Simulation summary

| Formula | System | Theory | Remark | Layer-averaged cation Bader charge (cation layer 1, numbered from the side with the higher vacuum level) [e] | Layer-averaged cation Bader charge (cation layer 2, numbered from the side with the higher vacuum level) [e] | Layer-averaged cation Bader charge (cation layer 3, numbered from the side with the higher vacuum level) [e] | Layer-averaged cation Bader charge (cation layer 4, numbered from the side with the higher vacuum level) [e] | Layer-averaged cation Bader charge (cation layer 5, numbered from the side with the higher vacuum level) [e] | Layer-averaged cation Bader charge (cation layer 6, numbered from the side with the higher vacuum level) [e] |
|---|---|---|---|---|---|---|---|---|---|
| free-standing (011) slab of monoclinic (P21/c) Hf0.5Zr0.5O2 with 8 cation layers | Hf and Zr in alternate planes, with 1 × (O added as a peroxide) on each face per 38 Å² cell | r2SCAN+rVV10 | not checked against measurements | 2.60 | 2.64 | 2.66 | 2.66 | 2.66 | 2.67 |